First-principles data

crystal & case & theory & remark & result \\
\hline
reaction [Y(H$_2$O)$_8$]³⁺ + C$_2$H$_4$NO$_2$⁻ ⇌ [Y(C$_2$H$_4$NO$_2$)(H$_2$O)$_6$]²⁺ + 2 H$_2$O in aqueous solution & ligand, in any protonation state: glycinate & r2SCAN-D4/SMD//B3LYP-D4 with no outer waters & the same calculation in ωB97M-V/SMD missed its lab check; the method's mean absolute error on like measurements is 8.8 log units & log10 of the association constant at 25 °C 10.1 \\
aqueous [Ru(C3H4N2)(H2O)5]³⁺ & octahedral, doublet, ligand bound by 1 ring N, protonated at ring N; ligand, in any protonation state: pyrazole & ωB97M-V/SMD//B3LYP-D4 with 12 explicit outer waters & - & summed IAO partial charge of the outer waters 0.88 e \\
gaseous Si(NH3)⁻ & quartet, in loosely held pieces, anion of: amminesilicon & r2SCAN-D4//ωB97X-D3(BJ) & the doublet is spin-contaminated, so the true gap may differ much & change in electronic energy from quartet to doublet 0.34 eV \\
gas-phase dissociation Ge(CH2SiMe3)Cl3⁺ → GeCl3⁺ + CH2SiMe3 & - & ωB97M-V//ωB97X-D3(BJ) & not checked against measurements & dissociation energy at 0 K 2.36 eV \\
gas-phase reaction COCl$_2$⁻ → ClCO + Cl⁻ & - & ωB97M-V//ωB97X-D3(BJ) & not checked against measurements & dissociation energy at 0 K 0.91 eV \\
the gas-phase ion-pair formation e⁻ + SnCl3(OiPr) → SnCl2(OiPr)⁺ + Cl⁻ + e⁻ & - & ωB97M-V//ωB97X-D3(BJ) & not checked against measurements & thermochemical threshold at 0 K 8.11 eV \\
N$_2$H$_4$ adsorbed on OH-terminated amorphous HfO$_2$ (6.7 OH nm⁻²) & not dissociated, surface concentration 0.84E14 cm-2 & r2SCAN+rVV10 & not checked against measurements; one small patch, and a learned potential made the glass & E$_{slab}$+ads − E$_{slab}$ − E$_{ads}$,free -1.44 eV \\
w-Al$_{0.67}$Sc$_{0.33}$N:Ga with Ga at 16.7% of cation sites & (0001) film, biaxial strain ε = +3%, one Al$_{24}$Sc$_{16}$Ga$_8$N$_{48}$ quasirandom cell, no domain walls & DFT (PBEsol) & not checked against measurements & piezoelectric tensor element e33 3.69 C m⁻²; piezoelectric tensor element e31 -0.68 C m⁻²; piezoelectric tensor element e15 -0.10 C m⁻²; effective piezoelectric stress coefficient e$_{31}$,f of a clamped film -4.05 C m⁻² \\
bare W(110) slab & I atom (bonded to Hf, and to 3 W of the surface; one of 2 alike) of intact adsorbed HfI4, at a coverage of 0.88/nm² & RPBE ΔSCF on r2SCAN+rVV10 geometries & not checked against measurements; partly dissociated, with a bond stretched by over 18% & BE(I 3d5/2) + Φ(adsorbate-free surface) − BE(I 3d5/2, I bonded to Hf in HfI$_4$ gas) -1.03 eV \\
amorphous WO3 with 4.1 OH per nm² (a model of tungsten's native oxide) & reaction Hf(MeCp)2Me(OMe) → Hf(MeCp)2(OMe)* + Me* (Hf(MeCp)2Me(OMe) = methoxo(methyl)bis(methylcyclopentadienyl)hafnium), 1.46 nm² cell & r2SCAN+rVV10 & one patch of a glass that a learned potential made & d_Hf-O (new bond, product state) 2.06 Å; d_C-W (new bond, product state) 2.15 Å \\
undercoordinated C site (three Si neighbors, one dangling bond) to which H has been added near the boundary between Al$_2$O$_3$ and 4H-SiC(0001) & 1.1 Å inside 4H-SiC from interface 2, Al$_2$O$_3$/4H-SiC on the (000-1) C face & DFT (r2SCAN) & one site in one model; a lower structure may be missing; the same calculation in HSE06 missed its lab check & binding energy E$_b$ referenced to an isolated H atom, positive for a bound state, with the defect charge unchanged at 0 4.16 eV; E$_{bind}$ relative to an isolated H atom (Fermi energy at the 4H-SiC VBM, positive for exothermic binding) 4.16 eV; hydrogen binding energy referenced to the isolated atom (Fermi energy at the center of the 4H-SiC bandgap, positive if favorable) 3.79 eV; energy released on binding a free H atom with the Fermi level at the bottom of the 4H-SiC conduction band 2.49 eV \\
W segregated to the Σ11 (113)[1-10] symmetric tilt GB in face-centred cubic Cu & substitutional at Cu site, 1.18 solute atoms/nm² & LAK + Landauer transport & the same calculation in r2SCAN missed its lab check on pure metals' clean boundaries; may not be converged & change in specific resistance relative to the clean grain boundary 0.392 fΩ m²; AR 0.459 fΩ m²; mean electron reflectance 34.2 %; Landauer G/A 0.7451 ×10¹⁵ S/m² \\
bare Rh(111) & surface Rh atom (bonded to 9 Rh, and to Cl and Mo of the adsorbate; 0.1 Å above the adsorbate-free surface's top heavy atom) beside intact adsorbed MoO2Cl2, coverage 1.01 per nm² & r2SCAN on r2SCAN+rVV10 geometries & at best metastable, as a reacted form is lower & Rh Bader charge (ground state) -0.05 e; Bader charge on Rh in the core-hole state, including the charge of the hole -0.15 e \\
Mo(110) (clean surface) & reaction Ru(EtCp)2 → C14H17Ru* + H* (by C-H scission; Ru(EtCp)2 = bis(ethylcyclopentadienyl)ruthenium) at a full inhibitor layer of pyridine (bound by pyridine → C5H4N* + ½ H2; 4.6 per nm²), less one molecule per cell,, surface cell area 1.54 nm², p = 10 Pa & transition-state theory on optB88-vdW//r2SCAN+rVV10 & not checked against measurements; assumes that the H is carried off; the inhibitors move aside, over an unknown barrier; with estimated vibrations & log10 of the net turnover frequency in s⁻¹ at 150 °C, neglecting competing reactions 0.8; log10 of the net turnover frequency in s⁻¹ at 250 °C, neglecting competing reactions 0.3; log10 of the net turnover frequency in s⁻¹ at 350 °C, neglecting competing reactions 0.1 \\
amorphous MoO$_3$ surface bearing 4.1 OH groups per square nanometer, a model of the native oxide on Mo metal & MoO2Cl2 adsorbed on a full inhibitor layer of butylphosphonic acid (bound by BuPO3H2 + OH* → PC4H10O3* + H2O; 3.4 per nm²), surface cell area 1.46 nm², p = 10 Pa & transition-state theory on optB88-vdW//r2SCAN+rVV10 & not checked against measurements; one patch of a glass that a learned potential made; with estimated vibrations & log₁₀ of the equilibrium fractional surface coverage of the undissociated molecule at 400 °C, reactions excluded -8.7 \\
a-Si$_3$N$_4$ with 4.3 NH$_2$/nm² and 4.3 NH/nm² & reaction [C6H5S]* + HfCl4 → Cl* + [C6H5S]HfCl3 at a full inhibitor layer of benzenethiol (bound by PhSH + NH2* → C6H5S* + NH3; 3.4 per nm²), surface cell area 1.16 nm², p = 10 Pa & transition-state theory on ωB97M-V//r2SCAN+rVV10 & not checked against measurements; its edge-sharing tetrahedra may be unusually reactive; one patch of a glass that a learned potential made; the slab has a lower form; with estimated vibrations & log10 of the net turnover frequency in s⁻¹ at 150 °C, neglecting competing reactions -21.3; log10 of the net turnover frequency in s⁻¹ at 250 °C, neglecting competing reactions -17.6; log10 of the net turnover frequency in s⁻¹ at 350 °C, neglecting competing reactions -15.0 \\
amorphous In-Ga-Zn oxide (In:Ga:Zn = 4:2:3) & Ga atom (bonded to 4 O; 2.12 Å from the defect) at an O vacancy (charge +2; the missing O was bonded to 1 Ga and 2 Zn; nearest metals Zn at 2.0 Å, Ga at 2.1 Å, Zn at 2.3 Å, In at 3.5 Å and Ga at 3.6 Å) & LAK on r2SCAN geometries & such values missed their lab check; a learned potential made the glass & ⁷¹Ga quadrupolar coupling constant C_Q -17.9 MHz \\
gallium arsenide (GaAs) & complex of O replacing As and a vacant Ga site, charge 0, spin 1, about Cs symmetry, nucleus: O with 3 Ga at 2.00 Å, part of the defect, 4.43 Å from the atom with the most spin & r2SCAN on HSE06 geometries & - & ¹⁷O quadrupole coupling constant 7.33 MHz; Voronoi atomic spin population ρ 0.004 electrons \\
fluorine incorporated in place of oxygen in an amorphous oxide of In, Ga and Zn in the atomic ratio 1:1:4 & O site whose first shell was Zn (1.87, 1.92, 1.93 Å) and In (2.24 Å), electron chemical potential at the CBM, atomic chemical potentials set by ½F$_2$ and ½O$_2$ & hybrid DFT (HSE06) & a learned potential made the glass; not checked against measurements; one site in one model & ΔE$_f$ (charge +1) -0.57 eV; ΔE$_f$ (charge -1) 0.45 eV \\
Zr-doped polar orthorhombic (Pca2_1) HfO$_2$ with Zr on 25% of cation sites, the dopants filling adjacent cation planes normal to the polar phase's c axis in turn & zero stress, Hf$_{24}$Zr$_8$O$_{64}$ supercell, homogeneous polarization switching via the tetragonal phase & r2SCAN+rVV10 & - & transition-state cell volume normalised by the number of cation sites 33.31 Å3; theoretical E$_{gap}$ (at the transition state) 5.0 eV \\
gas-phase dissociative electron attachment e⁻ + 4-CF3C6H4NH2 → C7H4F3⁻ (SMILES FC(F)(F)c1cc[c]cc1) + NH2 & parent molecule: 4-(trifluoromethyl)aniline & r2SCAN-D4//ωB97X-D3(BJ) & not checked against measurements & thermochemical threshold at 0 K 2.92 eV \\
low-density amorphous structure of InGaZnO$_4$ at 5.53 grams per cubic centimetre & O atom (of a hydroxyl; neighbours Zn at 1.97 Å (which has 4 O), Ga at 2.21 Å (5 O), In at 2.25 Å (6 O); H at 0.968 Å; 0.97 Å from the defect) at interstitial H (charge +1; as a hydroxyl; nearest metals Zn at 2.5 Å, Ga at 2.7 Å, In at 2.8 Å, Zn at 2.9 Å and Zn at 3.0 Å) & LAK on r2SCAN geometries & such values missed their lab check; a learned potential made the glass & ¹⁷O NMR quadrupolar coupling parameter C_Q -6.96 MHz; asymmetry parameter η of the electric field gradient tensor 0.27 \\
polar orthorhombic ZrO$_2$ (space group Pca2_1) with 3.12% of the cations replaced by Gd and 3.12% by Ta & σ = 0, Zr$_{30}$GdTaO$_{64}$ SQS (one configuration), monodomain, direction 1 = longest axis, direction 3 = +P defined from the fluorite structure & r2SCAN+rVV10 & not checked against measurements & C$_{44}$ 87 GPa; C$_{55}$ 88 GPa; C$_{66}$ 124 GPa \\
lone Ru ad-atom directly on IrO$_2$(110), with no layer in between & adsorption only, no surface reaction & DFT (PBEsol) & the same calculation in r2SCAN+rVV10 missed its lab check; may include a change of the surface itself; the thin slab distorts & adatom binding energy E$_b$, free-atom reference (positive = bound) 4.79 eV \\